{"compound": "gas-phase dissociative electron attachment e⁻ + PCl2(OtBu) → PCl(OtBu)⁻ + Cl", "method": "PBE0-D3(BJ)//ωB97X-D3(BJ)", "remark": "not checked against measurements", "thermochemical onset at 0 K [eV]": 2.47}
{"compound": "gas-phase dissociative electron attachment e⁻ + SiEtCl2 → SiCl2⁻ + C2H5", "method": "ωB97M-V//ωB97X-D3(BJ)", "remark": "not checked against measurements", "thermochemical onset at 0 K [eV]": 0.68}
{"compound": "gas-phase dissociative electron attachment e⁻ + SbPhCl2 → SbPhCl + Cl⁻", "method": "B2GP-PLYP-D3(BJ)//ωB97X-D3(BJ)", "remark": "not checked against measurements", "thermochemical onset at 0 K [eV]": -0.13}
{"compound": "the gas-phase dissociative electron attachment e⁻ + RhCl(OH) → RhCl + OH⁻", "method": "r²SCAN-D4//ωB97X-D3(BJ)", "remark": "not checked against measurements", "thermochemical onset at 0 K [eV]": 1.59}
{"compound": "gas-phase ion-pair formation e⁻ + BiMe → Bi⁺ + CH3⁻ + e⁻", "method": "B2GP-PLYP-D3(BJ)//ωB97X-D3(BJ)", "remark": "not checked against measurements; an atom's spin-orbit lowering may be too small", "thermochemical onset at 0 K [eV]": 9.01}
{"compound": "the gas-phase dissociative ionization e⁻ + GeHBr2 → GeBr2 + H⁺ + 2 e⁻", "method": "B2GP-PLYP-D3(BJ)//ωB97X-D3(BJ)", "remark": "not checked against measurements", "thermochemical onset at 0 K [eV]": 14.87}
{"compound": "dipolar dissociation (DD) channel e⁻ + WCl4(NH2) → [NH2]⁻ + [WCl4]⁺ + e⁻ (gas phase)", "method": "B2GP-PLYP-D3(BJ)//ωB97X-D3(BJ)", "remark": "not checked against measurements", "thermochemical onset at 0 K [eV]": 10.56}
{"compound": "gas-phase dissociative electron attachment e⁻ + ZnCl(NMe2) → Zn(NMe2) + Cl⁻", "method": "CCSD(T)//ωB97X-D3(BJ)", "remark": "not checked against measurements", "thermochemical onset at 0 K [eV]": 1.15}
{"compound": "gas-phase negative ion formation via e⁻ + CoFCl2 → CoFCl + Cl⁻", "method": "CCSD(T)//ωB97X-D3(BJ)", "remark": "not checked against measurements", "thermochemical onset at 0 K [eV]": -1.52}
{"compound": "gas-phase dissociative ionization e⁻ + LaMe2(OH) → LaMe2 + OH⁺ + 2 e⁻", "method": "r²SCAN-D4//ωB97X-D3(BJ)", "remark": "not checked against measurements", "thermochemical onset at 0 K [eV]": 18.11}
{"compound": "the gas-phase dissociative electron attachment e⁻ + Nb(NtBu)H2 → Nb(NtBu)H⁻ + H", "method": "PBE0-D3(BJ)//ωB97X-D3(BJ)", "remark": "not checked against measurements; a ground state's spin is unsure", "thermochemical onset at 0 K [eV]": 2.06}
{"compound": "gas-phase dissociative ionization e⁻ + Hf(NEtMe) → Hf + NEtMe⁺ (rearranged) + 2 e⁻", "method": "ωB97M-V//ωB97X-D3(BJ)", "remark": "not checked against measurements; an atom's spin-orbit lowering may be too small", "thermochemical onset at 0 K [eV]": 9.02}
{"compound": "the gas-phase ion-pair formation e⁻ + HfCl4(C2H4) → HfCl4⁻ + C2H4⁺ + e⁻", "method": "ωB97M-V//ωB97X-D3(BJ)", "remark": "not checked against measurements", "thermochemical onset at 0 K [eV]": 9.27}
{"compound": "polar dissociation of an isolated C3F6 molecule by electron impact to isomerized CF3CFCF⁺ and F⁻", "system": "parent molecule: hexafluoropropene", "method": "B2GP-PLYP-D3(BJ)//ωB97X-D3(BJ)", "remark": "not checked against measurements", "thermochemical onset at 0 K [eV]": 9.38}
{"compound": "the gas-phase dissociative electron attachment e⁻ + AlHFCl → AlHF⁻ + Cl", "method": "B2GP-PLYP-D3(BJ)//ωB97X-D3(BJ)", "remark": "not checked against measurements", "thermochemical onset at 0 K [eV]": 3.84}
{"compound": "gas-phase dissociative electron attachment e⁻ + RhCp(C4H6) → Rh(C4H6)⁻ + Cp", "system": "ligand: butadiene", "method": "PBE0-D3(BJ)//ωB97X-D3(BJ)", "remark": "not checked against measurements; a ground state's spin is unsure", "thermochemical onset at 0 K [eV]": 3.92}